First-principles data

layered hexagonal GaN co-doped with 8.33 cat% Mg and 8.33 cat% Zr, held flat, wz (0001) in-plane lattice, ε∥ = +2%, 1 SQS, Ga40Mg4Zr4N48 by HSE06 on r²SCAN+rVV10 geometries (remark: this method missed its lab check) => calculated band gap (counting any defect levels) 2.68 eV
zinc blende GaN with Be on 16.7% of the cation sites and Ti on 16.7% of the cation sites, stress-free, one quasi-random Ga32Be8Ti8N48 cell by HSE06 on r²SCAN+rVV10 geometries (remark: this method missed its lab check) => calculated band gap (counting any defect levels) 3.27 eV
polar orthorhombic (Pca21) ZrO2 with Ce on 12.5% of the cation sites, (111) film at 0% biaxial strain, one quasi-random Zr28Ce4O64 cell, uniform polarization reversal with the polar and spacer layers swapping roles by HSE06 on r²SCAN+rVV10 geometries => calculated band gap (at the transition state) 4.01 eV
layered hexagonal ZnO co-doped with 25 cat% Na and 25 cat% Al, held flat, unstressed, disorder represented by a single Zn24Na12Al12O48 quasirandom cell by DFT-LDA (remark: the same calculation in HSE06 missed its lab check) => calculated band gap (counting any defect levels) 0.98 eV
anatase TiO2 with boron replacing 3 of the titanium atoms and 1 boron interstitial in every 16 formula units, relaxed to zero stress, lowest-energy configuration sampled, SG P1 by DD-PBE0 on r²SCAN+rVV10 geometries (remark: not checked against measurements) => calculated band gap 4.39 eV
polar orthorhombic (Pca21) HfO2 with Cr on 12.5% of the cation sites and compensating vacancies on 3.12% of the O sites, stress-free, one quasi-random Hf28Cr4O62 cell, uniform polarization reversal with the polar and spacer layers swapping roles by HSE06 on r²SCAN+rVV10 geometries (remark: another path to the same state is lower) => calculated band gap (at the transition state) 3.12 eV
polar orthorhombic Hf0.5Zr0.5O2 (space group 29) with cation-site Ba at 3.12% and compensating O vacancies on 1.56% of the O sublattice, Zr16Hf15BaO63 SQS (one configuration), (111) film strained biaxially by +2%, collective polarization reversal with role reversal of polar and spacer layers by HSE06 on r²SCAN+rVV10 geometries (remark: another path to the same state is lower) => calculated band gap (at the transition state) 5.45 eV
monoclinic P21/c HfO2 co-doped with Y (12.5%) and Mo (6.25%) on the cation sublattice, unstressed, disorder represented by a single Hf26Y4Mo2O64 quasirandom cell by HSE06 hybrid DFT (remark: not checked against measurements) => calculated band gap (counting any defect levels) 3.12 eV